DFT results

| Compound | Space group | System | Theory | Remark | Result |
|---|---|---|---|---|---|
| C | Fd-3m | Sc on C's site, charge 0, spin 1/2, about Cs symmetry, nucleus: C with 4 C at 1.52 to 1.55 Å, 2.23 Å from the atom with the most spin, mean of 2 alike | HSE | - | principal ¹³C hyperfine value (smallest in size) 25.8 MHz; principal ¹³C hyperfine value (middle in size) 26.0 MHz; principal ¹³C hyperfine value (largest in size) 37.2 MHz; core-polarization part of the isotropic ¹³C hyperfine coupling -3.25 MHz |
| Ta | Im-3m, #229 | interstitial sulfur atom at the 1/2⟨111⟩ edge dislocation, 1/2⟨111⟩(110) slip system, dislocation line along ⟨112⟩, one defect every 8.0 Å along the dislocation | GGA-PBEsol | - | distance from S to its nearest atom (in the bulk) 2.22 Å; Löwdin charge of S (in the bulk) 0.29 e |
| amorphous In-Ga-Zn oxide (In:Ga:Zn = 2:1:3) | - | O atom (neighbours Zn at 1.98 Å (which has 4 O), Zn at 2.00 Å (5 O), Zn at 2.08 Å (4 O), In at 2.18 Å (5 O); 2.71 Å from the defect) at an O vacancy (charge +2; the missing O was bonded to 2 In and 1 Zn; nearest metals Zn at 2.3 Å, In at 2.3 Å, In at 2.8 Å, In at 3.1 Å and In at 3.2 Å) | HSE06 ΔSCF on r2SCAN geometries | not checked against measurements; a learned potential made the glass; without the cell's charged background, about 0.2 eV higher per unit of positive charge | core-level O 1s binding-energy shift (relative to its element's mean in the defect-free film) -0.18 eV |
| Be-Hf co-doped wurtzite GaN with 16.7% Be and 16.7% Hf on the cation sites | - | stress-free, Ga32Be8Hf8N48 SQS supercell, one configuration | HSE | not checked against measurements | static permittivity perpendicular to c (at fixed strain) 10.92; static permittivity along c (at fixed strain) 14.41 |
| SiH2Cl2(ads) → SiHCl2(ads) + H(ads) on Mo3Si(110) (Si termination, F precoverage 14.8 nm⁻²) | - | 1.35 nm² surface supercell | r2SCAN+rVV10//rev-vdW-DF2 | the same calculation in rev-vdW-DF2 missed its lab check on clean surfaces' barriers; the surface itself rearranges; the layer rearranges into a higher form than its reference, and a lower one may exist; the layer rearranges into a lower form than its reference; the layer has a lower arrangement that the search missed; counts from the reactant's rearranged layer; may include a further rebuilding of the surface | reverse activation barrier from the separately adsorbed products 1.75 eV |
| interstitial O near the interface of Hf0.5Zr0.5O2/SiO2 on Si(001) | - | 0.1 Å into the Si from interface 4, the lower (001) face of Si against SiO2, bonded to 2 Si at charge 0, bonded to 2 Si at charge -2, Fermi level at the VBM of Si, against O2 molecules | HSE | one site in one model; the defect moves or rebonds away from this site; not converged with the cell's size; not checked against measurements | formation energy (charge -1) -2.03 eV |
| α-Al2O3 | R-3c, #167 | pair made of germanium on the aluminum site and calcium on the aluminum site, most favourable atomic arrangement for each defect charge | r²SCAN | not checked against measurements | relaxation volume (charge +1, Fermi level at the valence band top) 13.7 Å³; relaxation volume (charge +1, Fermi level at the conduction band bottom) 21.6 Å³ |
| amorphous Ga-Zn oxide (Ga:Zn = 1:1) | - | O atom (bonded to 2 Ga and 2 Zn; 2.98 Å from the defect) at an O vacancy holding one H (charge +1; as H on metal; the missing O was bonded to 2 Ga and 1 Zn; nearest metals Ga at 1.8 Å, Zn at 2.0 Å, Ga at 3.1 Å, Ga at 3.5 Å and Zn at 3.6 Å) | r²SCAN | such values missed their lab check; a learned potential made the glass | quadrupole coupling C_Q of ¹⁷O 2.04 MHz; field-gradient asymmetry η 0.16 |
| adsorbate-free Mo(110) | - | Cl atom (bonded to Ta) of intact adsorbed TaCl5, surface coverage 0.89 nm⁻² | r2SCAN ΔSCF on r2SCAN+rVV10 geometries | not checked against measurements; at best metastable, as a reacted form is lower; a charge-transfer final state, so the main line may lie higher | core-level Cl 2p3/2 binding-energy shift (relative to Cl bonded to Ta in gaseous TaCl5, a mean over 5 such atoms, after adding the adsorbate-free surface's work function) -3.90 eV; final-state (screening) part of the Cl 2p3/2 shift (relative to Cl bonded to Ta in gaseous TaCl5, a mean over 5 such atoms, after adding the adsorbate-free surface's work function) -1.94 eV |
| low-cristobalite SiO2(101) (single-silanol coverage: 4.9 nm⁻²) | - | band of the O-H stretch of weakly hydrogen-bonded OH bonded to Si (one mode per cell) at the reacting site after the step O-H* + SiMe3(NEt2) → O-SiMe2(NEt2)* + CH4, 1.6 nm² supercell | GGA-PBEsol | not checked against measurements; the product may have lower forms; rough, from few k-points | infrared intensity (per cell, summed over both in-plane directions) 440 km/mol |
| near-interface arsenic vacancy in the Al2O3/Ga-terminated GaAs(001) stack | - | 1.7 Å into the GaAs from interface 1, its upper cation-terminated (001) face against Al2O3 | HSE | one site in one model; the defect moves or rebonds away from this site; includes a wider rearrangement of the stack; a lower state of another sort isn't counted; this method missed its lab check | transition level above valence band of GaAs (+1/-1) 0.91 eV |
| ordered In0.75Al0.25As | P-43m, #215 | niobium on the aluminum site, ordered compound, μ_i set to the pure elements | r2SCAN+rVV10 with HSE06 band edges | not checked against measurements | formation energy with Fermi level in mid gap 1.77 eV; most stable charge with Fermi level in mid gap 1 e |